- Sr2TiSnO6 (space group P4/mmm), P4/mmm order with 33% unlike pairs: DFT (PBEsol) total-energy difference E − E(ordered Fm-3m) 11.67 meV/atom
- Ba2YNbO6 (space group P4/mmm), P4/mmm order with 33% unlike pairs: PET-OMat-S (machine-learned potential) total-energy difference E − E(ordered Fm-3m) 110.6 meV/atom
- SrPbTi2O6 (space group P4/mmm), P4/mmm order with 33% unlike pairs: hybrid DFT (HSE06) (remark: doubtful: it includes the strain energy of another functional's geometry) total-energy difference E − E(ordered Fm-3m) 0.656 meV/atom
- LiPdGa2 (space group P4/mmm), P4/mmm order with 33% unlike pairs: SevenNet-l3i5 (machine-learned potential) total-energy difference E − E(ordered Fm-3m) 36.74 meV/atom
- Cs2HgSe (space group P4/mmm), P4/mmm order with 33% unlike pairs: DFT (PBEsol) total-energy difference E − E(ordered Fm-3m) 108.9 meV/atom
- BaCaTi2O6 (space group P4/mmm), P4/mmm order with 33% unlike pairs: DFT (PBEsol) total-energy difference E − E(ordered Fm-3m) -15.20 meV/atom
- Sr2HfTiO6 (space group P4/mmm), P4/mmm order with 33% unlike pairs: PBEsol+U (remark: doubtful: it includes the strain energy of another functional's geometry) total-energy difference E − E(ordered Fm-3m) 13.71 meV/atom
- Cs2LiYCl6 (space group P4/mmm), P4/mmm order with 67% unlike pairs: DFT (PBEsol) total-energy difference E − E(ordered Fm-3m) 42.28 meV/atom